Computed values

Task: estimate the DFT (r2SCAN) result for Ca3LaInO4 [I4mm].
Answer: middle principal plasma frequency normalised by the highest 1, solar-weighted absorptance of a planar surface 65 %, light transmittance τv of a layer of thickness 10 nm under daylight illumination 70 %, plasmonic FOM (−Re ε/Im ε) at 633 nm 0.00, R at 633 nm 36 % and polarization-dependent reflectance difference (633 nm) 19 points

Task: estimate the DFT (r2SCAN) result for hexagonal Ba₅CsNb₂O₁₈Ta₄ [P6̄m2, no. 187].
Answer: middle principal plasma frequency normalised by the highest 1, solar-weighted absorptance of a planar surface 76 %, light transmittance τv of a layer of thickness 10 nm under daylight illumination 84 %, plasmonic FOM (−Re ε/Im ε) at 633 nm 0.00, R at 633 nm 15 % and polarization-dependent reflectance difference (633 nm) 8 points

Task: estimate the DFT (r2SCAN) result for La2Bi2Ti2O3 [I4/mmm] (remark: only rough, in a semimetal).
Answer: middle principal plasma frequency normalised by the highest 0.51

Task: estimate the DFT (r2SCAN) result for SrAl3 [R-3m].
Answer: middle principal plasma frequency normalised by the highest 1, solar-weighted absorptance of a planar surface 31 %, light transmittance τv of a layer of thickness 10 nm under daylight illumination 17 %, plasmonic FOM (−Re ε/Im ε) at 350 nm 0.85, R at 350 nm 67 % and polarization-dependent reflectance difference (350 nm) 10 points

Q: What does DFT (r2SCAN) give for hexagonal La₄NdO₃ [P6₃/mmc, no. 194]?
A: The middle principal plasma frequency normalised by the highest is 1, the solar-weighted absorptance of a planar surface is 41 %, the light transmittance τv of a layer of thickness 10 nm under daylight illumination is 43 %, the plasmonic FOM (−Re ε/Im ε) at 633 nm is 0.35, the R at 633 nm is 53 % and the polarization-dependent reflectance difference (633 nm) is 1 points.

Task: estimate the DFT (r2SCAN) result for cubic Ca₄MgNi [F4̄3m, no. 216].
Answer: middle principal plasma frequency normalised by the highest 1, solar-weighted absorptance of a planar surface 29 %, light transmittance τv of a layer of thickness 10 nm under daylight illumination 44 %, plasmonic FOM (−Re ε/Im ε) at 633 nm 1.23, R at 633 nm 73 % and polarization-dependent reflectance difference (633 nm) 0 points

Task: estimate the DFT (r2SCAN) result for monoclinic CNZr₂ [C2/m, no. 12].
Answer: middle principal plasma frequency normalised by the highest 0.98, solar-weighted absorptance of a planar surface 42 %, light transmittance τv of a layer of thickness 10 nm under daylight illumination 69 %, plasmonic FOM (−Re ε/Im ε) at 633 nm 0.32, R at 633 nm 35 % and polarization-dependent reflectance difference (633 nm) 7 points

Q: What does DFT (r2SCAN) give for rhombohedral Pd₆Te [R3̄m, no. 166]?
A: The middle principal plasma frequency normalised by the highest is 1, the solar-weighted absorptance of a planar surface is 35 %, the light transmittance τv of a layer of thickness 10 nm under daylight illumination is 27 %, the plasmonic FOM (−Re ε/Im ε) at 350 nm is 0.23, the R at 350 nm is 48 % and the polarization-dependent reflectance difference (350 nm) is 3 points.

Task: estimate the DFT (r2SCAN) result for tetragonal Se₂Ta₅ [I4/mmm, no. 139].
Answer: middle principal plasma frequency normalised by the highest 1, solar-weighted absorptance of a planar surface 47 %, light transmittance τv of a layer of thickness 10 nm under daylight illumination 27 %, plasmonic FOM (−Re ε/Im ε) at 633 nm 0.00, R at 633 nm 51 % and polarization-dependent reflectance difference (633 nm) 6 points

Task: estimate the DFT (r2SCAN) result for orthorhombic Ni₄O₆Zn [Cmcm, no. 63] (remark: only rough, in a semimetal).
Answer: middle principal plasma frequency normalised by the highest 0.63

Q: What does DFT (r2SCAN) give for CaMg6Zn3 [P63mc]?
A: The middle principal plasma frequency normalised by the highest is 0.94, the solar-weighted absorptance of a planar surface is 18 %, the light transmittance τv of a layer of thickness 10 nm under daylight illumination is 24 %, the plasmonic FOM (−Re ε/Im ε) at 300 nm is 2.46, the R at 300 nm is 77 % and the polarization-dependent reflectance difference (300 nm) is 2 points.

Q: What does DFT (r2SCAN) give for hexagonal N₃Sc₄Si [P6₃/mmc, no. 194]?
A: The middle principal plasma frequency normalised by the highest is 1, the solar-weighted absorptance of a planar surface is 52 %, the light transmittance τv of a layer of thickness 10 nm under daylight illumination is 50 %, the plasmonic FOM (−Re ε/Im ε) at 633 nm is 0.15, the R at 633 nm is 44 % and the polarization-dependent reflectance difference (633 nm) is 31 points.

Q: What does DFT (r2SCAN) give for orthorhombic MgN₃Ti₂ [Immm, no. 71]?
A: The middle principal plasma frequency normalised by the highest is 0.91, the solar-weighted absorptance of a planar surface is 58 %, the light transmittance τv of a layer of thickness 10 nm under daylight illumination is 68 %, the plasmonic FOM (−Re ε/Im ε) at 633 nm is 0.00, the R at 633 nm is 19 % and the polarization-dependent reflectance difference (633 nm) is 7 points.

Task: estimate the r²SCAN+rVV10 result for LaSnS [P4/nmm].
Answer: middle principal plasma frequency normalised by the highest 1, solar-weighted absorptance of a planar surface 49 %, light transmittance τv of a layer of thickness 10 nm under daylight illumination 52 %, plasmonic FOM (−Re ε/Im ε) at 633 nm 0.00, R at 633 nm 45 % and polarization-dependent reflectance difference (633 nm) 12 points

Q: What does DFT (r2SCAN) give for tetragonal CoGa₃ [P4₂/mnm, no. 136]?
A: The middle principal plasma frequency normalised by the highest is 0.95, the solar-weighted absorptance of a planar surface is 51 %, the light transmittance τv of a layer of thickness 10 nm under daylight illumination is 21 %, the plasmonic FOM (−Re ε/Im ε) at 532 nm is 0.00, the R at 532 nm is 48 % and the polarization-dependent reflectance difference (532 nm) is 4 points.

Task: estimate the r²SCAN+rVV10 result for RhO2 [Pbcn].
Answer: middle principal plasma frequency normalised by the highest 0.91, solar-weighted absorptance of a planar surface 62 %, light transmittance τv of a layer of thickness 10 nm under daylight illumination 45 %, plasmonic FOM (−Re ε/Im ε) at 1550 nm 0.03, R at 1550 nm 58 % and polarization-dependent reflectance difference (1550 nm) 17 points